Computed values

We ran r2SCAN on the (001) surface of Ir2Ni [I4/mmm] (21.6 Å film) and found that its mean NN distance is 2.579 angstrom, its z_max − z_min of the slab's atomic positions is 19.62 angstrom and its shortest interatomic distance d_min is 2.540 angstrom.
When the Hf6Ti2Zr (11-20) surface [P6/mmm] (9.7 Å thick) is calculated with r2SCAN, the mean NN distance is 2.857 angstrom, the z_max − z_min of the slab's atomic positions is 7.561 angstrom and the shortest interatomic distance d_min is 2.654 angstrom.
When the (010) surface of Li2Ba2ZrS5 [C2/m] (4.0 Å film) is calculated with HSE06, the mean NN distance is 2.469 angstrom, the z_max − z_min of the slab's atomic positions is 3.576 angstrom and the shortest interatomic distance d_min is 2.252 angstrom.
When the ordered CoGa0.5Al0.5 (110) surface [Fm-3m] (8.0 Å thick) is calculated with PBEsol, the mean NN distance is 2.413 angstrom, the z_max − z_min of the slab's atomic positions is 6.323 angstrom and the shortest interatomic distance d_min is 2.374 angstrom.
We ran r2SCAN on the (001) surface of Zr6Ru5Pd [Immm] (6.9 Å film) and found that its mean NN distance is 2.760 angstrom, its z_max − z_min of the slab's atomic positions is 4.733 angstrom and its shortest interatomic distance d_min is 2.691 angstrom.
When a two-dimensional structure of AuInTe2 [Pccm] (2 layers thick) is calculated with HSE06+D3, the mean NN distance is 2.640 angstrom, the vertical height h between the lowest and highest atoms is 8.440 angstrom and the average interlayer spacing is 5.261 angstrom.
When the ordered Mg0.25Zn0.75Se0.75Te0.25 (11-20) surface [R3m] (6.2 Å thick) is calculated with HSE06, the mean NN distance is 2.457 angstrom, the z_max − z_min of the slab's atomic positions is 4.770 angstrom and the shortest interatomic distance d_min is 2.390 angstrom.
When the Fe2Ge (101) surface [I4/mmm] (11.3 Å thick) is calculated with r2SCAN, the mean NN distance is 2.466 angstrom, the z_max − z_min of the slab's atomic positions is 10.10 angstrom and the shortest interatomic distance d_min is 2.383 angstrom.
We ran r2SCAN on the GePdTi (11-20) surface [P63mc] (4.2 Å thick) and found that its mean NN distance is 2.573 angstrom, its z_max − z_min of the slab's atomic positions is 2.493 angstrom and its shortest interatomic distance d_min is 2.540 angstrom.
We ran r2SCAN on the Mo2Ta5 (0001) surface [R-3m] (6.5 Å thick) and found that its mean NN distance is 2.616 angstrom, its z_max − z_min of the slab's atomic positions is 5.092 angstrom and its shortest interatomic distance d_min is 2.546 angstrom.
When the Br4CaTl2 (001) surface [C2/m] (15.8 Å thick) is calculated with HSE06, the mean NN distance is 2.977 angstrom, the z_max − z_min of the slab's atomic positions is 13.62 angstrom and the shortest interatomic distance d_min is 2.865 angstrom.
We ran HSE06 on the (11-20) surface of SrCaNF [R3m] (10.8 Å film) and found that its mean NN distance is 2.360 angstrom, its z_max − z_min of the slab's atomic positions is 9.338 angstrom and its shortest interatomic distance d_min is 2.287 angstrom.
We ran HSE06 on the Br6Cs2Ge (111) surface [Fm-3m] (12.3 Å thick) and found that its mean NN distance is 2.785 angstrom, its z_max − z_min of the slab's atomic positions is 9.233 angstrom and its shortest interatomic distance d_min is 2.478 angstrom.
When the Hf2Rh3Ti (101) surface [P4/mmm] (8.8 Å thick) is calculated with r2SCAN, the mean NN distance is 2.628 angstrom, the z_max − z_min of the slab's atomic positions is 7.744 angstrom and the shortest interatomic distance d_min is 2.478 angstrom.
We ran PBEsol on the (11-20) surface of In3Cu2Co2Sb3 [P3m1] (6.2 Å film) and found that its mean NN distance is 2.518 angstrom, its z_max − z_min of the slab's atomic positions is 5.696 angstrom and its shortest interatomic distance d_min is 2.415 angstrom.
We ran HSE06+D3 on a two-dimensional structure of RhBr3 (rhodium bromide) [C2/m] (4 layers thick) and found that its mean NN distance is 2.474 angstrom, its vertical height h between the lowest and highest atoms is 21.56 angstrom and its average interlayer spacing is 6.256 angstrom.
When the LuNaO2 (11-20) surface [R-3m] (9.9 Å thick) is calculated with HSE06, the mean NN distance is 2.197 angstrom, the z_max − z_min of the slab's atomic positions is 8.080 angstrom and the shortest interatomic distance d_min is 2.095 angstrom.
We ran r2SCAN on the CoGe4Pt2 (110) surface [C2/m] (9.5 Å thick) and found that its mean NN distance is 2.364 angstrom, its z_max − z_min of the slab's atomic positions is 8.419 angstrom and its shortest interatomic distance d_min is 2.275 angstrom.
We ran r2SCAN on the (100) surface of TiVW [P4/nmm] (6.2 Å film) and found that its mean NN distance is 2.568 angstrom, its z_max − z_min of the slab's atomic positions is 4.533 angstrom and its shortest interatomic distance d_min is 2.431 angstrom.
When the Mo13V2 (100) surface [P-1] (10.2 Å thick) is calculated with r2SCAN, the mean NN distance is 2.570 angstrom, the z_max − z_min of the slab's atomic positions is 9.404 angstrom and the shortest interatomic distance d_min is 2.470 angstrom.
We ran r2SCAN on the AsNbP2Ta2 (110) surface [Amm2] (9.5 Å thick) and found that its mean NN distance is 2.485 angstrom, its z_max − z_min of the slab's atomic positions is 9.790 angstrom and its shortest interatomic distance d_min is 2.394 angstrom.
When the (010) facet of Y2Te3 (diyttrium tritelluride) [Fddd] (12.1 Å thick) is calculated with HSE06, the mean NN distance is 3.012 angstrom, the z_max − z_min of the slab's atomic positions is 10.13 angstrom and the shortest interatomic distance d_min is 2.965 angstrom.
When the MgPbS2 (11-20) surface [R-3m] (9.7 Å thick) is calculated with HSE06, the mean NN distance is 2.584 angstrom, the z_max − z_min of the slab's atomic positions is 8.128 angstrom and the shortest interatomic distance d_min is 2.486 angstrom.
When the (11-20) surface of TaTi2SiC4 [P3m1] (6.5 Å film) is calculated with r2SCAN, the mean NN distance is 1.924 angstrom, the z_max − z_min of the slab's atomic positions is 5.077 angstrom and the shortest interatomic distance d_min is 1.786 angstrom.
We ran HSE06 on the orthorhombic calcium metaplumbate (001) surface (11.3 Å thick) and found that its mean NN distance is 2.165 angstrom, its z_max − z_min of the slab's atomic positions is 10.17 angstrom and its shortest interatomic distance d_min is 2.033 angstrom.
We ran r2SCAN on the Mg5Pd6Sn (001) surface [P2/m] (19.9 Å thick) and found that its mean NN distance is 2.717 angstrom, its z_max − z_min of the slab's atomic positions is 17.99 angstrom and its shortest interatomic distance d_min is 2.629 angstrom.
When the (11-20) surface of Hf4C2SiGe [P-6m2] (6.5 Å film) is calculated with r2SCAN (remark: doubtful: the cell's symmetry or starting geometry may have kept it from a lower structure), the mean NN distance is 2.227 angstrom and the z_max − z_min of the slab's atomic positions is 4.985 angstrom.
When the AsSTh (101) surface [P4/nmm] (7.2 Å thick) is calculated with r2SCAN, the mean NN distance is 2.812 angstrom, the z_max − z_min of the slab's atomic positions is 6.043 angstrom and the shortest interatomic distance d_min is 2.718 angstrom.
When the (110) surface of MgZrZn2 [P4/mmm] (6.5 Å film) is calculated with r2SCAN, the mean NN distance is 2.814 angstrom, the z_max − z_min of the slab's atomic positions is 4.803 angstrom and the shortest interatomic distance d_min is 2.759 angstrom.
When the CMn2Sc2Si2 (100) surface [I4/mmm] (9.4 Å thick) is calculated with r2SCAN, the mean NN distance is 2.171 angstrom and the shortest interatomic distance d_min is 1.875 angstrom.
We ran PBEsol on the (001) surface of CeSb [Fm-3m] (15.7 Å film) (remark: doubtful) and found that its mean NN distance is 3.100 angstrom, its z_max − z_min of the slab's atomic positions is 12.71 angstrom and its shortest interatomic distance d_min is 3.053 angstrom.
When the Fe2MnNi3 (110) surface [Amm2] (7.4 Å thick) is calculated with PBEsol, the mean NN distance is 2.381 angstrom, the z_max − z_min of the slab's atomic positions is 6.182 angstrom and the shortest interatomic distance d_min is 2.298 angstrom.